Crystal  System  Functional  Remark  Gibbs energy at 25 °C of the activated complex (forming Si···F, breaking Si···Si, transfer of 3 H) minus that of the isolated reactants [kJ/mol]  ΔGPC relative to isolated reactants (T = 25 °C) [kJ/mol]
Si–Si bond cleavage in the silicon cluster model SiH2(SiH3)-SiH3 by HF with HCl in aqueous solution  direct mechanism with no adduct intermediate, 3 additional explicit waters, preformed etchant complex at 1 mol/L  r2SCAN-D4/SMD//B3LYP-D4  this method missed its lab check  133.1  -41.8